Calculated properties

Within hybrid DFT (HSE06), HfAlS2 (R-3m) (remark: doubtful) is found to have an average electron speed at the Fermi level of 7.265 10⁵ m/s.